1. Ir2Ni15Sc2 [#166]: r2SCAN Sc atomic magnetic moment μ(Sc) -0.13 μ_B, Ir atomic magnetic moment μ(Ir) 0.54 μ_B
2. Ni3Zr2Sc [#123]: r2SCAN Bader volume averaged over Sc sites 11.2 Å3, Bader volume averaged over Zr sites 14.3 Å3, Bader volume averaged over Ni sites 19.0 Å3
3. C22H28I2N4Ni [#2]: r2SCAN+rVV10 number of electrons in occupied 2p states per C atom 2.9, occupied C 2p band center relative to the valence band maximum -5.70 eV, number of electrons in occupied 5p states per I atom 5.4, occupied I 5p band center relative to the valence band maximum -1.77 eV
4. PtNiP [#11]: r2SCAN Bader volume averaged over Ni sites 10.4 Å3, Bader volume averaged over Pt sites 17.5 Å3, Bader volume averaged over P sites 12.7 Å3
5. CuGdOS [#129]: r2SCAN average Gd Bader charge 2.07 e, average Cu Bader charge 0.43 e, average O Bader charge -1.34 e, average S Bader charge -1.15 e
6. GdUTe4 [Imm2]: r2SCAN+rVV10 density of states at the Fermi level with spin-orbit coupling 0.54 per eV per atom
7. Zn2Pd5Sb [#42]: r2SCAN minimum Pd–Zn interatomic distance 2.67 Å, closest Pd–Pd contact distance 2.73 Å, minimum Pd–Sb interatomic distance 2.74 Å
8. MoCrRhIr [Pmmm]: r2SCAN + spin-orbit coupling magnetic anisotropy constant K 4.61 MJ/m³, magnetic anisotropy energy (MAE) 1.6 meV per magnetic atom, μ₀H_a 35 T, magnetic hardness parameter √(K/(μ₀M_s²)) 7.32, theoretical maximum energy product 22 kJ/m³, spin magnetization μ₀M 0.33 T
9. BaPdWO6 [P312]: r2SCAN average Ba Bader charge 1.72 e, average Pd Bader charge 1.52 e, average W Bader charge 3.12 e, average O Bader charge -1.06 e
10. Pt2Rh3Ca8 [#65]: r2SCAN ΔEf -0.51 eV per atom
11. Ni2ScY [#38]: r2SCAN lightness in the CIE L*a*b* color space 79, color coordinate a* 1, b* value 2, C*ab 3
12. MoCsF5 [#15]: r2SCAN+U shifted to the HSE06 gap E_onset (direct absorption, α = 1/μm) 4.61 eV, calculated absorption onset energy minus bandgap 1.82 eV, E_onset (direct absorption, α = 10/μm) 4.65 eV, α_direct at λ = 589 nm 0.00 per μm, photovoltaic efficiency limit of a 0.5 μm film from direct optical transitions 0.2 %
13. Li2Au5Cd [I4/mmm]: r2SCAN unscreened plasma frequency 7.68 eV, RMS Fermi velocity 11.5 ×10⁵ m/s, resistivity–mean free path product (ρλ) 10.0 ×10⁻¹⁶ Ω m², minimum plasma frequency 7.57 eV, largest principal value of ωp 7.74 eV, resistivity–mean free path product along the best axis 9.78 ×10⁻¹⁶ Ω m²
14. MoCoB3 [Cmcm]: r2SCAN imaginary dielectric function ε2 (interband only) at 3 eV 15, imaginary dielectric function ε2 (interband only) at 5 eV 10
15. cubic perovskite lead metagermanate: r2SCAN ΔEf -1.47 eV per atom
16. GaTi2 [#194]: r2SCAN minimum Ti–Ga interatomic distance 2.61 Å, closest Ti–Ti contact distance 2.73 Å
17. Rh2CoSe6 [#12]: r2SCAN G-modulus 55.2 GPa, E-modulus 139 GPa, Poisson's ratio 0.26, density 7.33 g/cm^3, hydrostatic bulk modulus 93.4 GPa, A^U 0.46
18. Ir2TiCaSi [#119]: r2SCAN absolute value of eQV_zz/h at the titanium nucleus 6.55 MHz, max. NQR freq. (Ti) 1.40 MHz, electric field gradient Vzz at Si 0.83 ×10²¹ V/m², EFG asymmetry parameter η at the Si site 0.00
19. C22H12N2 [#14]: r2SCAN+rVV10 calculated VBM–CBM gap 1.81 eV
20. CdTlBr2F [#11]: r2SCAN+rVV10 in-plane electron effective mass 0.39 m_e, DOS effective mass md* of the conduction band 1.2 m_e, effective density of states for electrons at T = 300 K 3.3e+19 cm^-3, splitting between the lowest and second-lowest conduction bands 0.19 eV, valence-band hole effective mass 2.2 m_e, in-plane hole effective mass 1.6 m_e
21. ZrTi2Sb [Cmcm]: r2SCAN d ln M/d ln V 1.65, hydrostatic bulk modulus 116 GPa
22. Zn3K2F8 [#12]: r2SCAN DOS effective mass md* of the conduction band 0.57 m_e, effective density of states for electrons at T = 300 K 1.1e+19 cm^-3, splitting between the lowest and second-lowest conduction bands 3.76 eV, valence-band hole effective mass 7.1 m_e, effective hole mass for density of states calculations 8.8 m_e, valence band effective density of states Nv at 300 K 6.6e+20 cm^-3
23. SnNiSm2O6 [#14]: r2SCAN+U net magnetisation without the 4f contribution 0.00 μB per formula unit
24. Ti2FeAu [P4/mmm]: r2SCAN electric field gradient Vzz at Ti 0.48 ×10²¹ V/m², EFG asymmetry parameter η at the Ti site 0.00, absolute value of eQV_zz/h at the titanium nucleus 2.87 MHz, max. NQR freq. (Ti) 0.614 MHz, electric field gradient Vzz at Fe 1.89 ×10²¹ V/m², EFG asymmetry parameter η at the Fe site 0.00
25. Pd8Ba2P [#38]: r2SCAN elastic constant C44 37.4 GPa, elastic constant C55 47.5 GPa, elastic constant C66 35.9 GPa
26. Pd2PoO4 [#88]: r2SCAN shifted to the HSE06 gap + spin-orbit coupling refractive index at 589 nm (E ⊥ c) 3.65, RI at 589 nm (along c) 3.55
27. CrInI6 [#5]: r2SCAN+U+rVV10 electric field gradient Vzz at In 0.60 ×10²¹ V/m², EFG asymmetry parameter η at the In site 0.59, absolute value of eQV_zz/h at the indium nucleus 11.3 MHz, max. NQR freq. (In) 1.83 MHz, electric field gradient Vzz at Cr -0.31 ×10²¹ V/m², EFG asymmetry parameter η at the Cr site 0.29
28. NpHgRb2Br6 [#148]: HSE06 calculated VBM–CBM gap 1.76 eV
29. TlHgZrF7 [Cmcm]: r2SCAN me* 0.85 m_e
30. LiK2AsBr6 [#148]: r2SCAN+rVV10 minimum As–Br interatomic distance 2.64 Å, minimum Li–Br interatomic distance 2.71 Å, minimum K–Br interatomic distance 3.26 Å
31. PuCr2K2S6 [#12]: r2SCAN absolute value of eQV_zz/h at the chromium nucleus 1.50 MHz, max. NQR freq. (Cr) 0.754 MHz
32. IrRuAlO6 [#163]: r2SCAN number of electrons in occupied 2p states per O atom 4.9, centroid of the occupied O 2p PDOS (EF = 0) -4.65 eV